Calculated properties

Compound	System	Method	Remark	log10 of the pseudo-first-order rate constant (s⁻¹) for reaction of a free site with the gas at 1 Torr and 400 °C	log10 k for the surface reaction of the adsorbed reactant (k in s⁻¹, 100 °C)	log10 k for the surface reaction of the adsorbed reactant (k in s⁻¹, 200 °C)	log10 k for the surface reaction of the adsorbed reactant (k in s⁻¹, 300 °C)	log10 k for the surface reaction of the adsorbed reactant (k in s⁻¹, 400 °C)
α-cristobalite SiO2(101) with 4.9 single silanols per nm²	reaction O-Zr(NMe2)2(OH)* + H2O → O-Zr(NMe2)(OH)2* + HNMe2 (co-reactant's ligand exchange; following O-H* + Zr(NMe2)4 → O-Zr(NMe2)3* + HNMe2 and then O-Zr(NMe2)3* + H2O → O-Zr(NMe2)2(OH)* + HNMe2; the grafted Zr is bonded to one O and one OH of the surface), 1.63 nm² cell	transition-state theory on rev-vdW-DF2//r2SCAN+rVV10	r2SCAN+rVV10 missed its lab check on barriers; a barrierless path may exist; a lower path may exist	5.0	8.5	9.4	10.0	10.5